H-terminated Si0.5Ge0.5(100)-(2×1), one H per dimer atom, with added O at 13.1 nm⁻², recoil ejection of OH from the surface, kick along the outward normal to the group OH as a whole, which has 1 O-Si bond to the surface and whose O lies 0.26 Å below the highest atom, 1.22 nm² cell at 0 K
functional: r2SCAN molecular dynamics
remark: not checked against measurements
outward translational energy of desorbed OH (estimated, 7.268 eV recoil): 0.51 eV
outward translational energy of desorbed OH (estimated, 8.484 eV recoil): 2.06 eV